compound	symmetry	case	method	remark	log10 diffusivity (m²/s, T = 100 °C)	log10 diffusivity (m²/s, T = 400 °C)	log10 diffusivity (m²/s, T = 800 °C)	activation energy for diffusion from the Arrhenius slope at 400 °C [eV]	base-10 logarithm of the Arrhenius prefactor for diffusion in m²/s at 400 °C
WN	Pm-3m	B migration by the interstitial mechanism	r2SCAN+rVV10 + harmonic transition-state theory on rescaled r2SCAN geometries and vibrations	not checked against measurements; a lower path may have been missed	-80.0	-46.5	-30.9	5.57	-4.8